Simulation summary

When monoclinic CdHgSSe (space group Cm, no. 8) is calculated with PET-OMAD-S (machine-learned potential), the formation energy is -0.38 eV per atom.

When trigonal Ag₄Cu₅ (space group P3m1, no. 156) is calculated with EAM (force field), the bulk modulus is 111 GPa.

When an ultrathin sheet of rhombohedral CuBiSeTe (space group R-3m, no. 166) (1L nanosheet) is calculated with TM, the calculated smallest direct gap is 0.498 eV.

We ran MACE-MPA-0 (machine-learned potential) on Pd_{Pt} in tetragonal Ta₄Pt (space group I4/m, no. 87) (1 in every 5 substituted) and found that its substitution energy is 0.82 eV.

We ran PBEsol on a (10-10)-cut slab of Ca₂MgIn₆ (approximately 11 Å thick, indexed in the unit cell of the ordered structure) and found that its work function is 3.54 eV.

We ran r²SCAN on Zn_{Al} in hexagonal TiNi₂Al (space group P6₃/mmc, no. 194) (1 in every 8 substituted) and found that its density of states within about 0.4 eV of the Fermi level is 0.647 states/eV per atom.

When Zn_{Ga} in corundum-type Ga₂O₃ (1 in every 16 substituted) is calculated with r2SCAN+D3(BJ) (remark: doubtful: it includes the strain energy of another functional's geometry), the substitution energy is 3.24 eV.

We ran HSEsol on an ultrathin sheet of monoclinic Nb₂Mo₃Se₁₀ (space group Cm, no. 8) (1L nanosheet) and found that its calculated smallest direct gap is 0.534 eV.

When rhombohedral InSbTe₂(10-10) surface (space group R-3m, no. 166) (5.1 Å thick) is calculated with PBEsol, the mean distance to the nearest neighbour is 2.870 Å, the distance between the film's outermost nuclei is 3.929 Å and the shortest distance between two atoms is 2.720 Å.

We ran r²SCAN on orthorhombic Mg₆Pt₈ZnCd (space group Cmmm, no. 65) and found that its density is 12.62 g/cm³, its mean distance to the nearest neighbour is 2.726 Å, its lattice constant a is 5.908 Å, its lattice constant b is 14.23 Å, its lattice constant c is 5.898 Å and its mean distance from Zn to its 12 nearest neighbours is 2.793 Å.

We ran PET-OMat-S (machine-learned potential) on monoclinic Ba₂SbSnP (space group P2₁/m, no. 11) (remark: doubtful: it relaxed to a cell whose proportions differ from the given one's by over 8%) and found that its shear modulus (Hill average) is 7.85 GPa, its Young's modulus (Hill average) is 21.31 GPa, its Poisson's ratio (Hill average) is 0.357, its longitudinal speed of sound in a polycrystal is 2.747 km/s, its transverse speed of sound in a polycrystal is 1.295 km/s and its elastic Debye temperature is 128.2 K.

When orthorhombic Au₂AgIn₂ (space group Pmmn, no. 59) is calculated with PBEsol, the lattice constant a is 4.590 Å, the lattice constant b is 4.639 Å, the lattice constant c is 9.686 Å, the density is 11.78 g/cm³, the mean distance to the nearest neighbour is 2.792 Å and the shortest distance between two atoms is 2.748 Å.

When monoclinic Zr₂TiPdNi₃P₄ (space group Pm, no. 6) is calculated with r²SCAN, the density is 6.551 g/cm³, the mean distance to the nearest neighbour is 2.375 Å, the lattice constant a is 6.202 Å, the lattice constant b is 3.703 Å, the lattice constant c is 7.031 Å and the β of the conventional cell is 91.45 °.

When S_{O} in pyrite-type PbO₂ (space group Pa-3, no. 205) (1 in every 32 substituted) is calculated with AK13, the calculated gap between filled and empty levels is 0.076 eV.

We ran HISS on tetragonal BaZn₃Ga₄ (space group P4/mmm, no. 123) (remark: doubtful) and found that its density of states within about 0.4 eV of the Fermi level is 0.297 states/eV per atom.

When hexagonal SrBi₂O₆ (space group P6₃/mcm, no. 193) is calculated with r²SCAN, the lattice constant a is 5.547 Å and the lattice constant c is 10.95 Å.